Simulation summary

r2SCAN run on Fr5Br4I(100) surface in Immm, 5.2 Å slab finished: electron affinity (EA) = 1.23 eV
r2SCAN run on Cs2PtH4(100) surface in P42/mnm, 9.1 Å slab finished: electron affinity (EA) = 1.08 eV
HSE06 run on SrRuNiO6(11-20) surface in P312, 10.0 Å slab finished: electron affinity (EA) = 5.37 eV
EV93 run on LiYS2 in I41/amd, (100) surface, 10.8 Å film finished: electron affinity (EA) = 2.60 eV
optB86b-vdW run on germania(001) surface in Pnma, 12.2 Å slab finished: electron affinity (EA) = 6.69 eV
PBEsol+D3(BJ) run on La2OSe2(110) surface in Cmc21, 8.0 Å slab finished: electron affinity (EA) = 2.75 eV
TPSS run on Sb4S3Te3 in P2/m, ultrathin sheet, number of layers: 2 (remark: doubtful: the cells may differ in a second way, such as a distortion that only some of them made, so their differences needn't come from the stated change) finished: electron affinity (EA) = 4.83 eV
r2SCAN+D3(BJ)-ATM run on LaVO4 in I41/a, (001) surface, 14.8 Å film finished: electron affinity (EA) = 3.70 eV